DFT results

rocksalt Al₀.₆₇Sc₀.₃₃N with O on 6.25% of the anion sites and compensating vacancies on 2.08% of the cation sites, relaxed lattice parameters and positions (zero stress), one Al₃₁Sc₁₆N₄₅O₃ SQS, no configurational averaging by r²SCAN+rVV10 => effective coordination number of O 4.5, average bond distance of O to its bonded neighbors 2.054 Å
zinc-blende cadmium sulfide, Cr in an interstitial position by hybrid DFT (HSE06) => nearest-neighbor Cr-S distance (charge state +3) 2.29 Å, nearest-neighbor Cr-S distance (charge state +1) 2.53 Å
pristine (1̄11) facet of monoclinic-phase HfO₂, ordered monolayer of the carboxylic acid C5H10O2 (R-COOH → RCOO* + H*, R = butyl, H* on a surface anion), 1-molecule cell, 2.29 molecules/nm² by rev-vdW-DF2 (remark: this kind of calculation missed its lab check; such changes were mostly too negative) => work function change upon coating (vacuum level shift, no band bending) -1.53 eV
cobalt in P6₃/mmc, N hopping between interstitial positions, ferromagnetic, in the fastest direction, within the (001) plane by PBEsol + harmonic transition-state theory on rescaled RPBE geometries and vibrations (remark: the same calculation in RPBE missed its lab check on diffusivities) => log10 of the diffusion coefficient in m²/s at 100 °C -24.5, log10 of the diffusion coefficient in m²/s at 400 °C -16.3, log10 of the diffusion coefficient in m²/s at 800 °C -12.6, apparent activation energy of the diffusion coefficient at 400 °C 1.36 eV, common logarithm of the diffusion frequency factor D₀ in m²/s at 400 °C -6.2
Co substituting for W in free-standing monolayer 2H-WS₂ by r²SCAN+rVV10+SOC (remark: such values missed their lab check) => transition level ε(−/2−) measured from the VBM 2.06 eV, transition level ε(−/2−) measured down from the CBM -0.35 eV, ε(-1/-2) vs. vacuum -3.66 eV
amorphous SiO₂ surface with an OH density of 4.1 nm⁻², reaction [CHO2]* + HfCl4 → Cl* + [CHO2]HfCl3 at a full inhibitor layer of HCOOH (bound by HCOOH + OH* → CHO2* + H2O; 4.1 per nm²), 1.45 nm² periodic slab model by optB88-vdW//r²SCAN+rVV10 (remark: not checked against measurements; from a constrained structure, not a true saddle; one patch of a glass that a learned potential made; the slab has a lower form) => energy of the transition state with respect to the separated reactants 0.01 eV, surface reaction barrier starting from the adsorbed state 1.28 eV
non-crystalline In–Ga–Zn oxide with [In]:[Ga]:[Zn] = 2:1:1, H atom (of a hydroxyl; nearest O at 1.016 and 1.55 Å; its O has Ga at 1.98 Å (which has 4 O), Zn at 2.26 Å (5 O), In at 2.28 Å (6 O)) at interstitial H (charge +1; as a hydroxyl; nearest metals Ga at 2.3 Å, Zn at 2.5 Å, In at 2.7 Å, Ga at 2.7 Å and Zn at 2.8 Å) by HSE06 on r²SCAN geometries (remark: such values missed their lab check, which had only other elements; a learned potential made the glass) => ²H quadrupole coupling constant C_Q 0.157 MHz, electric-field-gradient (EFG) asymmetry η 0.11
(111) SrTiO₃/BaTiO₃ perovskite SL, 3 and 1 cation planes in turn, stress-free, space group Cm, pseudocubic axes a ≤ b ≤ c, single domain at 0 K and fixed strain by r²SCAN+rVV10 with PBEsol's Born charges and ε∞ (remark: this method missed its lab check; functionals disagree over twofold along one direction; the cell is polar, so this may be a frozen ferroelectric's response; omits the quantum motion that keeps real SrTiO3 non-polar) => minimum principal static relative permittivity 109, median eigenvalue of the static permittivity tensor εs 215, maximum principal static relative permittivity 291
4-layer stack of InSe in AbbA BccB AbbA BccB stacking, stacking listed bottom to top, anions in uppercase, under an out-of-plane electric field D/ε0, positive pointing up, fixed atomic positions by r²SCAN+rVV10 (remark: not checked against measurements) => theoretical Eg at -1 V/nm 1.103 eV, theoretical Eg at -0.4 V/nm 1.162 eV, theoretical Eg at 0 V/nm 1.173 eV, theoretical Eg at 0.4 V/nm 1.160 eV, theoretical Eg at 1 V/nm 1.100 eV, theoretical Eg at 2 V/nm 0.922 eV
gas-phase reaction SiEt(OMe)3 → SiH(OMe)3 + C2H4 by PBE0-D3(BJ) (remark: not checked against measurements) => enthalpy of activation at 298 K (one step) 337.0 kJ/mol, ΔS^‡ for one step at 298 K, 1 bar -28 J/(mol K)
one Ca atom on suspended graphene with a tetravacancy of one C and its three nearest neighbours, mono-H-terminated at all 6 rim atoms, transition state for permeation through the layer by r²SCAN+rVV10 => energy penalty for distorting the sheet 0.91 eV
gas-phase dissociative ionization e⁻ + c-C6H12 → C6H11 (SMILES [CH]1CCCCC1) + H⁺ + 2 e⁻, parent molecule: cyclohexane by PBE0-D3(BJ)//ωB97X-D3(BJ) => thermochemical reaction threshold ΔE(0 K) 17.64 eV
near-interface Si dangling-bond defect backed by one Si and two O in SiO₂ on Si(110), 1.4 Å into the amorphous SiO2 from interface 1, total charge 0, reaction: Si• + H2O → Si-OH + H by DFT (r2SCAN) (remark: one path at one site in one model; the released atom ends up bonded, not free; an end point may not be fully relaxed; the path dips below its start; not checked against measurements) => reaction energy -0.62 eV
amorphous phase of Ta₂O₅, one H2O molecule, static structure, most stable location in one simulation box, center-to-nearest-atom distance in undisturbed glass: 2.08 Å, shortest contact: H···O 1.52 Å by r²SCAN+rVV10 (remark: a learned potential made the glass; for the intact gas, which may also react with the glass) => 7th largest harmonic wavenumber of the guest species with the host immobilized 500 1/cm, 8th largest harmonic wavenumber of the guest species with the host immobilized 320 1/cm, 9th largest harmonic wavenumber of the guest species with the host immobilized 200 1/cm
gaseous GaH(OH), name: hydrido(hydroxo)gallium by ωB97M-V//ωB97X-D3(BJ) (remark: not checked against measurements) => vertical ionisation energy (VIE) 8.30 eV, IE_ad 7.24 eV, vertical electron affinity EA_v 1.01 eV, adiabatic electron affinity (AEA) 1.44 eV, first VDE of the corresponding monoanion 1.90 eV
vacuum-separated ZrO₂ (101) slab containing 8 cation planes and constructed from the non-centrosymmetric orthorhombic structure (space group Pca2_1), polar axis: c, supercell: 1×2, negative-to-positive face transfer: 1 O²⁻ per 74 Å² by r²SCAN+rVV10 (remark: not checked against measurements) => average bond length in cation layer 1 from the positive polar surface 2.050 Å, average bond length in cation layer 2 from the positive polar surface 2.145 Å, average bond length in cation layer 3 from the positive polar surface 2.150 Å, average bond length in cation layer 4 from the positive polar surface 2.148 Å, average bond length in cation layer 5 from the positive polar surface 2.150 Å, average bond length in cation layer 6 from the positive polar surface 2.148 Å